DFT results

isolated H⁰–Ru⁰ atom pair, unrestricted formalism, lowest electronic state obtained by scalar-relativistic r²SCAN → ⟨S²⟩ at 0.05 Å 3.75, ⟨S²⟩ at 0.07 Å 3.75, ⟨S²⟩ at 0.1 Å 3.75, ⟨S²⟩ at 0.125 Å 3.75, ⟨S²⟩ at 0.15 Å 3.75, ⟨S²⟩ at 0.2 Å 3.75
isolated Ne⁰–Zn⁰ atom pair, unrestricted formalism, lowest electronic state obtained by scalar-relativistic r²SCAN → ⟨S²⟩ at 0.15 Å 2.00, ⟨S²⟩ at 0.2 Å 2.00, ⟨S²⟩ at 0.25 Å 2.01, ⟨S²⟩ at 0.3 Å 0.00, ⟨S²⟩ at 0.35 Å 0.00, ⟨S²⟩ at 0.4 Å 0.00
isolated N⁰–Si⁰ atom pair, unrestricted formalism, lowest electronic state obtained by scalar-relativistic r²SCAN (remark: the basis may hold a barely bound electron too tightly) → ⟨S²⟩ at 0.15 Å 0.75
isolated Mg⁰–Bi⁰ atom pair, unrestricted formalism, lowest electronic state obtained by scalar-relativistic r²SCAN → ⟨S²⟩ at 2 Å 0.79, ⟨S²⟩ at 2.2 Å 0.81, ⟨S²⟩ at 2.4 Å 0.83, ⟨S²⟩ at 2.6 Å 3.76
isolated neutral K–K atom pair, unrestricted formalism, lowest electronic state obtained by scalar-relativistic r²SCAN → ⟨S²⟩ at 0.5 Å 1.52, ⟨S²⟩ at 0.6 Å 1.81, ⟨S²⟩ at 0.7 Å 0.00, ⟨S²⟩ at 0.8 Å 6.00, ⟨S²⟩ at 0.9 Å 6.00, ⟨S²⟩ at 1 Å 2.35
an isolated pair of neutral Zn and Ag atoms, lowest electronic state found, spin-unrestricted by scalar-relativistic r²SCAN → ⟨S²⟩ at 2.2 Å 0.77, ⟨S²⟩ at 2.4 Å 0.77
isolated Ar⁰–Au⁰ atom pair, unrestricted formalism, lowest electronic state obtained by scalar-relativistic r²SCAN → ⟨S²⟩ at 1.3 Å 0.76, ⟨S²⟩ at 1.4 Å 0.76, ⟨S²⟩ at 1.5 Å 0.76, ⟨S²⟩ at 1.6 Å 0.76, ⟨S²⟩ at 1.8 Å 0.76, ⟨S²⟩ at 2 Å 0.76
an isolated pair of neutral Ni and Pt atoms, lowest electronic state found, spin-unrestricted by scalar-relativistic r²SCAN → ⟨S²⟩ at 1.4 Å 2.02, ⟨S²⟩ at 1.5 Å 2.02, ⟨S²⟩ at 1.6 Å 2.02, ⟨S²⟩ at 1.8 Å 2.01, ⟨S²⟩ at 2 Å 2.02
isolated S⁰–I⁰ atom pair, unrestricted formalism, lowest electronic state obtained by scalar-relativistic r²SCAN → ⟨S²⟩ at 1.2 Å 0.76, ⟨S²⟩ at 1.3 Å 0.76, ⟨S²⟩ at 1.4 Å 0.76, ⟨S²⟩ at 1.5 Å 0.76, ⟨S²⟩ at 1.6 Å 0.76, ⟨S²⟩ at 1.8 Å 0.76
an isolated pair of neutral Ca and Y atoms, lowest electronic state found, spin-unrestricted by scalar-relativistic r²SCAN → ⟨S²⟩ at 2 Å 3.82, ⟨S²⟩ at 2.2 Å 3.78, ⟨S²⟩ at 2.4 Å 3.83, ⟨S²⟩ at 2.6 Å 1.90, ⟨S²⟩ at 2.8 Å 1.93
isolated Ru⁰–In⁰ atom pair, unrestricted formalism, lowest electronic state obtained by scalar-relativistic r²SCAN → ⟨S²⟩ at 0.35 Å 3.78, ⟨S²⟩ at 0.4 Å 3.86, ⟨S²⟩ at 0.45 Å 8.78, ⟨S²⟩ at 0.5 Å 8.78, ⟨S²⟩ at 0.6 Å 0.75, ⟨S²⟩ at 0.7 Å 0.75
an isolated pair of neutral Be and Br atoms, lowest electronic state found, spin-unrestricted by scalar-relativistic r²SCAN → ⟨S²⟩ at 1.4 Å 0.75, ⟨S²⟩ at 1.5 Å 0.75, ⟨S²⟩ at 1.6 Å 0.75
isolated Be⁰–W⁰ atom pair, unrestricted formalism, lowest electronic state obtained by scalar-relativistic r²SCAN → ⟨S²⟩ at 1.6 Å 2.14, ⟨S²⟩ at 1.8 Å 12.01, ⟨S²⟩ at 2 Å 12.01, ⟨S²⟩ at 2.2 Å 12.02
isolated Sn⁰–Ba⁰ atom pair, unrestricted formalism, lowest electronic state obtained by scalar-relativistic r²SCAN → ⟨S²⟩ at 0.8 Å 6.01, ⟨S²⟩ at 0.9 Å 6.01, ⟨S²⟩ at 1 Å 0.00, ⟨S²⟩ at 1.1 Å 0.00, ⟨S²⟩ at 1.2 Å 0.00, ⟨S²⟩ at 1.3 Å 0.00
isolated Y⁰–Re⁰ atom pair, unrestricted formalism, lowest electronic state obtained by scalar-relativistic r²SCAN → ⟨S²⟩ at 0.35 Å 2.02, ⟨S²⟩ at 0.4 Å 2.01, ⟨S²⟩ at 0.45 Å 0.00, ⟨S²⟩ at 0.5 Å 0.00, ⟨S²⟩ at 0.6 Å 0.00, ⟨S²⟩ at 0.7 Å 0.00
an isolated pair of neutral H and Re atoms, lowest electronic state found, spin-unrestricted by scalar-relativistic r²SCAN → ⟨S²⟩ at 0.07 Å 6.02, ⟨S²⟩ at 0.1 Å 6.02, ⟨S²⟩ at 0.125 Å 6.02, ⟨S²⟩ at 0.15 Å 6.02, ⟨S²⟩ at 0.2 Å 6.02, ⟨S²⟩ at 0.25 Å 6.02
isolated V⁰–Ge⁰ atom pair, unrestricted formalism, lowest electronic state obtained by scalar-relativistic r²SCAN → ⟨S²⟩ at 0.6 Å 0.76, ⟨S²⟩ at 0.7 Å 0.76, ⟨S²⟩ at 0.8 Å 0.76, ⟨S²⟩ at 0.9 Å 0.76, ⟨S²⟩ at 1 Å 0.76, ⟨S²⟩ at 1.1 Å 3.79
isolated As⁰–Lu⁰ atom pair, unrestricted formalism, lowest electronic state obtained by scalar-relativistic r²SCAN → ⟨S²⟩ at 0.8 Å 2.01, ⟨S²⟩ at 0.9 Å 2.01, ⟨S²⟩ at 1 Å 2.00, ⟨S²⟩ at 1.1 Å 2.00, ⟨S²⟩ at 1.2 Å 2.01, ⟨S²⟩ at 1.3 Å 0.00
an isolated pair of neutral Ca and Rb atoms, lowest electronic state found, spin-unrestricted by scalar-relativistic r²SCAN → ⟨S²⟩ at 3.25 Å 0.94, ⟨S²⟩ at 3.5 Å 0.79, ⟨S²⟩ at 3.75 Å 0.79
isolated O⁰–K⁰ atom pair, unrestricted formalism, lowest electronic state obtained by scalar-relativistic r²SCAN → ⟨S²⟩ at 0.1 Å 3.75, ⟨S²⟩ at 0.125 Å 3.75, ⟨S²⟩ at 0.15 Å 3.75, ⟨S²⟩ at 0.2 Å 3.75, ⟨S²⟩ at 0.25 Å 3.75, ⟨S²⟩ at 0.3 Å 3.75
isolated Ti⁰–Kr⁰ atom pair, unrestricted formalism, lowest electronic state obtained by scalar-relativistic r²SCAN → ⟨S²⟩ at 1.2 Å 1.00, ⟨S²⟩ at 1.3 Å 1.00, ⟨S²⟩ at 1.4 Å 1.00, ⟨S²⟩ at 1.5 Å 2.11, ⟨S²⟩ at 1.6 Å 2.11, ⟨S²⟩ at 1.8 Å 2.12
isolated Cu⁰–I⁰ atom pair, unrestricted formalism, lowest electronic state obtained by scalar-relativistic r²SCAN → ⟨S²⟩ at 0.3 Å 0.00, ⟨S²⟩ at 0.35 Å 2.00, ⟨S²⟩ at 0.4 Å 1.00, ⟨S²⟩ at 0.45 Å 2.00, ⟨S²⟩ at 0.5 Å 2.01, ⟨S²⟩ at 0.6 Å 2.01
isolated Cs⁰–Pt⁰ atom pair, unrestricted formalism, lowest electronic state obtained by scalar-relativistic r²SCAN → ⟨S²⟩ at 0.4 Å 3.76, ⟨S²⟩ at 0.45 Å 3.76, ⟨S²⟩ at 0.5 Å 3.76, ⟨S²⟩ at 0.6 Å 3.76, ⟨S²⟩ at 0.7 Å 3.76, ⟨S²⟩ at 0.8 Å 3.76
isolated Cl⁰–Ru⁰ atom pair, unrestricted formalism, lowest electronic state obtained by scalar-relativistic r²SCAN → ⟨S²⟩ at 1.2 Å 3.76, ⟨S²⟩ at 1.3 Å 3.76, ⟨S²⟩ at 1.4 Å 3.76, ⟨S²⟩ at 1.5 Å 3.77, ⟨S²⟩ at 1.6 Å 3.77, ⟨S²⟩ at 1.8 Å 3.77
an isolated pair of neutral N and Au atoms, lowest electronic state found, spin-unrestricted by scalar-relativistic r²SCAN → ⟨S²⟩ at 1.1 Å 2.01, ⟨S²⟩ at 1.2 Å 2.01, ⟨S²⟩ at 1.3 Å 2.01, ⟨S²⟩ at 1.4 Å 2.02, ⟨S²⟩ at 1.5 Å 2.02, ⟨S²⟩ at 1.6 Å 2.02
isolated Mg⁰–Cu⁰ atom pair, unrestricted formalism, lowest electronic state obtained by scalar-relativistic r²SCAN → ⟨S²⟩ at 0.15 Å 0.76, ⟨S²⟩ at 0.2 Å 0.76, ⟨S²⟩ at 0.25 Å 0.76, ⟨S²⟩ at 0.3 Å 0.76, ⟨S²⟩ at 0.35 Å 0.76, ⟨S²⟩ at 0.4 Å 0.75
an isolated pair of neutral Cr atoms, lowest electronic state found, spin-unrestricted by scalar-relativistic r²SCAN → ⟨S²⟩ at 1.1 Å 0.00, ⟨S²⟩ at 1.2 Å 0.18, ⟨S²⟩ at 1.3 Å 0.19, ⟨S²⟩ at 1.4 Å 0.39, ⟨S²⟩ at 1.5 Å 1.29, ⟨S²⟩ at 1.6 Å 2.04
isolated Ba⁰–Re⁰ atom pair, unrestricted formalism, lowest electronic state obtained by scalar-relativistic r²SCAN → ⟨S²⟩ at 0.4 Å 0.77, ⟨S²⟩ at 0.45 Å 0.76, ⟨S²⟩ at 0.5 Å 0.76, ⟨S²⟩ at 0.6 Å 0.77, ⟨S²⟩ at 0.7 Å 4.13, ⟨S²⟩ at 0.8 Å 0.76
isolated I⁰–Re⁰ atom pair, unrestricted formalism, lowest electronic state obtained by scalar-relativistic r²SCAN → ⟨S²⟩ at 0.9 Å 2.01, ⟨S²⟩ at 1 Å 2.01, ⟨S²⟩ at 1.1 Å 2.01, ⟨S²⟩ at 1.2 Å 2.02, ⟨S²⟩ at 1.3 Å 2.01, ⟨S²⟩ at 1.4 Å 0.00
isolated Na⁰–Zn⁰ atom pair, unrestricted formalism, lowest electronic state obtained by scalar-relativistic r²SCAN → ⟨S²⟩ at 0.45 Å 0.75, ⟨S²⟩ at 0.5 Å 3.75, ⟨S²⟩ at 0.6 Å 3.75, ⟨S²⟩ at 0.7 Å 3.76, ⟨S²⟩ at 0.8 Å 3.75, ⟨S²⟩ at 0.9 Å 0.79
isolated Br⁰–Mo⁰ atom pair, unrestricted formalism, lowest electronic state obtained by scalar-relativistic r²SCAN → ⟨S²⟩ at 0.3 Å 4.75, ⟨S²⟩ at 0.35 Å 0.76, ⟨S²⟩ at 0.4 Å 0.76, ⟨S²⟩ at 0.45 Å 0.76, ⟨S²⟩ at 0.5 Å 3.75, ⟨S²⟩ at 0.6 Å 0.76
isolated V⁰–La⁰ atom pair, unrestricted formalism, lowest electronic state obtained by scalar-relativistic r²SCAN → ⟨S²⟩ at 0.7 Å 0.00, ⟨S²⟩ at 0.8 Å 0.59, ⟨S²⟩ at 0.9 Å 0.00, ⟨S²⟩ at 1 Å 0.00, ⟨S²⟩ at 1.1 Å 0.00, ⟨S²⟩ at 1.2 Å 2.01